First-principles data

Formula; Space group; Theory; Remark; Magnetization M [μ_B/atom]
Cs2LiCrF6; Fm-3m, #225; r2SCAN+U; the magnetic order is undecided; 0.30
Sr2Al2SiO7; P2_1, #4; r²SCAN; -; 0.00
LiTlSO4; P6_3, #173; HSE06; -; 0.00
BaZr(BO3)2; R-3c, #167; PBE; -; 0.00
elpasolite-type Rb2NaAlF6; -; r²SCAN; -; 0.00
Mn2Ge2P; P-4c2, #116; PBE; -; 0.20
BaNi2Sn2; Cmcm; r²SCAN; -; 0.00
BaBeGe2S6; P1, #1; r2SCANh; -; 0.00
CoMnSi2N4; P21; r²SCAN; -; 0.00
CaZnSi; P6_3/mmc, #194; r²SCAN; -; 0.00
BeCN2; P4_2/mmc, #131; PBE; -; 0.00
Fe2Mo3O8; R3m, #160; r2SCAN+U; -; 0.00
RhBi3; Pnma, #62; r²SCAN; -; 0.00
Ta2Os; C2/m, #12; PBE; -; 0.00
monoclinic YO(OH); -; PBE; -; 0.00
Ca4FeO5; C2/m, #12; PBE+U; -; 0.00